Calculated properties

r2SCAN gives a (100)-oriented surface of cubic BiMn$_7$O$_{12}$ (terminated by 2 O, with 2 O and 4 Mn beneath and, on the other side, BiMn$_3$O$_4$-terminated, with 2 O beneath) a surface energy γ̄ (mean of top and bottom surfaces) of 1.23 J/m² and an average isotropic surface stress (positive = tensile) of 3.8 N/m.